Calculated properties

HfSnS2Se2, sheet by HSE06 hybrid DFT → E_vac − E_VBM 6.5 eV
SnTiO3, sheet, lattice fixed to that of SnHfO3 by SCAN → E_vac − E_VBM 5.5 eV
MoS2, sheet, +2% biaxial strain in its plane by HSE06 hybrid DFT → E_vac − E_VBM 6.3 eV
ZrTiP2Cl2, sheet, +2% biaxial strain in its plane by r2SCAN meta-GGA (remark: doubtful) → E_vac − E_VBM 5.8 eV
Sb2Se2Te, sheet, in-plane ε_xx = ε_yy = +3% by r2SCAN meta-GGA → E_vac − E_VBM 5.8 eV
MoSSe, sheet, +3% biaxial strain in its plane by r2SCAN meta-GGA → E_vac − E_VBM 5.7 eV
Bi2SSe2, sheet by r2SCAN meta-GGA → E_vac − E_VBM 6.3 eV
In6TeSe3S2, sheet by BLYP+D3 (remark: doubtful) → E_vac − E_VBM 5.7 eV
Sn2Ge2P2IBr, sheet, in-plane ε_xx = ε_yy = -0.75% by DFT (PBEsol) (remark: doubtful) → E_vac − E_VBM 5.2 eV
As4S3Se3, sheet, in-plane ε_xx = ε_yy = +2% by PBE+D3 (remark: doubtful) → E_vac − E_VBM 5.3 eV
InGaSSe, sheet, in-plane ε_xx = ε_yy = +0.5% by DFT (PBEsol) → E_vac − E_VBM 5.9 eV
GaTe, sheet by PBE+D4 → E_vac − E_VBM 5.3 eV
BiSbSe3, sheet by HSE06 hybrid DFT (remark: doubtful) → E_vac − E_VBM 6.0 eV
BiSb3Se6, sheet by DFT (PBEsol) → E_vac − E_VBM 5.5 eV
InGaSe2, sheet, in-plane ε_xx = ε_yy = +1.5% by DFT (PBE) (remark: doubtful) → E_vac − E_VBM 5.9 eV
GaS, sheet by PBE+D3(BJ) → E_vac − E_VBM 5.9 eV
HfZrS4, sheet by DFT-LDA → E_vac − E_VBM 6.5 eV
Cd2PI, sheet, on the lattice of Cd2AsI by HSE06 hybrid DFT (remark: doubtful) → E_vac − E_VBM 4.9 eV
PbCl2, sheet by DFT (PBEsol) → E_vac − E_VBM 7.2 eV
Sn2SSe, sheet, lattice fixed to that of Ge2SSe by PBE0@PBE (remark: doubtful) → E_vac − E_VBM 4.9 eV
W2MoS3Se3, sheet, in-plane uniaxial ε = +3.6%, ⊥ shortest lattice translation by r2SCAN meta-GGA (remark: doubtful) → E_vac − E_VBM 5.5 eV
WSSe, sheet, +2% uniaxial strain in its plane, at right angles to a shortest lattice vector by PBE0@PBE → E_vac − E_VBM 6.0 eV
BiInSe3, sheet by HSE06 hybrid DFT (remark: doubtful) → E_vac − E_VBM 6.2 eV
W2MoS6, sheet by HSEsol → E_vac − E_VBM 6.2 eV
WMoSe4, sheet, +3.6% in-plane uniaxial strain perpendicular to the shortest lattice vector, other dimensions fixed by LAK → E_vac − E_VBM 5.4 eV
WS2, sheet, in-plane ε_xx = ε_yy = +1% by HSE06@PBE → E_vac − E_VBM 5.9 eV
BiSbSe2Te, sheet by PBE0@PBE → E_vac − E_VBM 6.2 eV
SnO2, sheet by rSCAN → E_vac − E_VBM 8.8 eV
ScGe2SbS5, sheet by DFT (PBE) (remark: doubtful) → E_vac − E_VBM 6.4 eV
Sn2SSe3, sheet by HSE06@PBE (remark: doubtful) → E_vac − E_VBM 6.6 eV
SnSSe, sheet by HSE06 hybrid DFT (remark: doubtful) → E_vac − E_VBM 6.8 eV
MgGeI4, sheet, on the lattice of CdGeI4 by DFT (PBEsol) → E_vac − E_VBM 5.9 eV